vdW-DF2 predicts that a sheet of La2SeF2Cl2 in R-3m (2 layers) has an orientationally averaged effective hole mass (harmonic average) of 0.715 m0.

rMGGAC gives Ta2Te8ICl in P1 an orientationally averaged effective hole mass (harmonic average) of 0.692 m0.

PBEsol gives CdAl4As4Se in Cm an orientationally averaged effective hole mass (harmonic average) of 0.254 m0 and a median ħω of optical transitions of 4.290 eV.

r²SCAN+D3(BJ) predicts that B7N4P3 in Cm (remark: doubtful) has an orientationally averaged effective hole mass (harmonic average) of 0.493 m0.

TM predicts that a 2D form of alpha-ZrNCl in Pmmn (3-layer) has an orientationally averaged effective hole mass (harmonic average) of 0.466 m0.

OFR2 predicts that BeGeN2 in I-42d has an orientationally averaged effective hole mass (harmonic average) of 0.544 m0.

r²SCAN+rVV10 predicts that Sc2Ga3AlN6 in Cmmm has an orientationally averaged effective hole mass (harmonic average) of 0.407 m0.

LDA gives Cu2SiSSe2 in Cmc21 an orientationally averaged effective hole mass (harmonic average) of 0.666 m0.

HSE06 gives Hf2Sr2PbBaS8 in Amm2 (remark: doubtful) an orientationally averaged effective hole mass (harmonic average) of 0.907 m0.

r2SCAN predicts that Y2MgBaO5 in Immm (remark: doubtful) has an orientationally averaged effective hole mass (harmonic average) of 1.474 m0.

LDA gives HgAgLiBr4 in I-4 an orientationally averaged effective hole mass (harmonic average) of 0.617 m0 and a mixing energy relative to Li2HgBr4 and Ag2HgBr4 in the I-4 structure of 0.182 meV per atom.

rVV10 gives a 2D form of MoTe2 in P-6m2 (number of layers: 1) an orientationally averaged effective hole mass (harmonic average) of 0.711 m0.